At the r2SCAN level, Hf4FePd (P4/mcc) shows a net magnetization of 0.00 μB/atom.
According to r²SCAN+U, HLi$_{2}$MnO$_{8}$P$_{2}$ (P2$_{1}$) has a convex hull distance ΔE$_{hull}$ of 6 meV/atom and a volumetric mass density of 3.04 g/cm^3.
At the r2SCAN level, CdNi$_{4}$Sc (F$\bar{4}$3m) shows a 450 nm reflectance of 49 %, a 550 nm reflectance of 59 %, a 633 nm reflectance of 67 % and a 650 nm reflectance of 70 %.
At the r2SCAN level, AsO$_{3}$Rb$_{3}$S (P2$_{1}$/m) shows a number of electrons in occupied 4p states per Rb atom of 6.0, a rubidium 4p band centre (filled states only, valence band top at zero) of -9.50 eV, a number of electrons in occupied 4s states per As atom of 0.6, an arsenic 4s band centre (filled states only, valence band top at zero) of -8.08 eV, a number of electrons in occupied 4p states per As atom of 1.6 and an arsenic 4p band centre (filled states only, valence band top at zero) of -4.64 eV.